According to DD-RSH-CAM, MgAl2O4 spinel in Fd-3m has a theoretical widest band gap in the vicinity of the Fermi level of 9.500 eV and a theoretical energy of the lowest unoccupied state relative to the highest occupied state of 9.500 eV.

At the HSE level, a Ca atom occupying a Mg lattice site (Ca(Mg)) in cubic MgAg2Zn in Fm-3m (substituted fraction x = 1/8) shows an energy of substitution of 0.30 eV.

According to MS0, In substituting for Ga (site 2 of 2) in Sc5Ga3 in C2/m (1 in 12) has a density of electronic states g(E) within roughly 0.4 eV on either side of the Fermi level of 0.816 states/eV per atom.

At the r²SCAN level, Pt substituting for Ir in MoIrO6 in P4/mnc (1 in 4) (remark: doubtful: the cell isn't fully relaxed) shows a density of electronic states g(E) within roughly 0.4 eV on either side of the Fermi level of 0.417 states/eV per atom.

At the PBE0+SOC level, a neutral Se-on-Te antisite (Se(Te)) (site 4 of 4) in monoclinic In3Ga5Te4Se4 in Pm (32 atoms per supercell) shows a theoretical widest band gap in the vicinity of the Fermi level of 1.719 eV and a theoretical energy of the lowest unoccupied state relative to the highest occupied state of 1.719 eV.

At the MS1 level, monoclinic ZrSnPtSeS5 in Cm shows a direction-averaged hole mass m_h (harmonic mean) of 1.065 m0.

According to GGA-PBEsol, tetragonal Ti6Fe3CoZn2 in I4mm (remark: doubtful: the cell and its end members may not have kept one structure) has a formation energy referenced to the P4/mmm phases of Ti3Fe2Zn and Ti3Co2Zn of 1.012 meV per atom.

According to SevenNet-0+D3(BJ) (machine-learned potential), a Nb atom occupying a Hf lattice site (Nb(Hf)) (site 1 of 2) in monoclinic Hf3SnS8 in P2/m (substituted fraction x = 1/6) has an energy of substitution of 2.07 eV.

At the r2SCAN+rVV10+SOC level, hexagonal NiCl2 in P6_3mc (remark: doubtful) shows an electron effective mass m* of 1.44 m0.

According to GGA-PBEsol, the (11-20) face of rhombohedral MgTiN2 in R-3m (film thickness 10.5 Å) has a γ_surf of 2.55 J m⁻².

According to r²SCAN, the (11-20) face of rhombohedral MnPdS2 in R-3m (film thickness 4.7 Å) has a γ_surf of 0.57 J m⁻².

At the GGA-PBEsol level, the (010) face of orthorhombic Sn2Se3 in Pnma (film thickness 6.0 Å) shows a γ_surf of 0.44 J m⁻².